{"compound": "zinc-blende FeN", "space_group": "F-43m", "system": "-1.6% uniaxial strain along [110]", "method": "DFT-PBEsol", "remark": "without LO-TO splitting", "ω_max(Γ) [1/cm]": 659}